Calculated properties

With PW6B95-D3(BJ)//ωB97X-D3(BJ), we obtain for the gas-phase ligand exchange Ti(CH3)2Cp2 + Zn(C2H5)2 → Ti(C2H5)(CH3)Cp2 + Zn(C2H5)(CH3) (remark: not checked against measurements) a Δ‡H at 298 K (singlet PES, referenced to separated reactants) of 67.3 kJ mol⁻¹.